Computed values

Crystal; Space group; Case; Functional; Result
TiFePd4; Cmmm; -; DFT-r2SCAN; "density of states within about 0.4 eV of the Fermi level 0.625 states/eV per atom; spin polarisation near the Fermi level -41.63 %; largest spin moment on one atom 3.161 μB"
Ti9In3O2; P-3m1, #164; niobium-on-titanium substitution (13-fold site), 1 in every 18 substituted; r2SCAN+SOC; density of states within about 0.4 eV of the Fermi level 0.885 states/eV per atom
Ca3Ni4Si4; I-43m, #217; neutral silicon antisite on the nickel site, 33 atoms/cell; DFT-HSE06; density of states within about 0.4 eV of the Fermi level 0.344 states/eV per atom
Cu3Au-type TaIr3; -; cadmium-on-tantalum substitution, 1 in every 8 substituted; DFT-r2SCAN; density of states within about 0.4 eV of the Fermi level 0.475 states/eV per atom
La2Cu3Ga4Ge; P-4m2, #115; neutral copper monovacancy (4-fold site), 40 atoms/cell; DFT (LDA); density of states within about 0.4 eV of the Fermi level 0.409 states/eV per atom
NiCu2Al4; I4/mmm, #139; -; DFT-HSE06; density of states within about 0.4 eV of the Fermi level 0.181 states/eV per atom
Ba3Sc2NbO9; P-3m1; neutral Ba vacancy (site 1 of 2), 30-atom cell; AM05; density of states within about 0.4 eV of the Fermi level 0.710 states/eV per atom
Rh2Cu5; C2/c, #15; -; WC; density of states within about 0.4 eV of the Fermi level 0.981 states/eV per atom
TiNbSi; Ima2; -; mBEEF; "density of states within about 0.4 eV of the Fermi level 0.610 states/eV per atom; energy of mixing from Ti2Si and Nb2Si in the I4/mcm structure -22.06 meV/atom"
Rh2Pd; I4/mmm; -; DFT (LDA); density of states within about 0.4 eV of the Fermi level 1.637 states/eV per atom
Pd4AgAu2; C2/c; -; DFT-PBEsol; "density of states within about 0.4 eV of the Fermi level 1.067 states/eV per atom; energy of mixing from Pd4Au3 and Pd4Ag3 in the Immm structure -6.400 meV/atom"
Ir3CoSi2; Pmc21, #26; neutral cobalt antisite on the iridium site (next to 8 Ir and 5 Si), 24 atoms/cell; DFT-r2SCAN; "density of states within about 0.4 eV of the Fermi level 0.504 states/eV per atom; spin polarisation near the Fermi level -11.90 %; net spin moment of the cell 7.766 μB; largest spin moment on one atom 1.640 μB"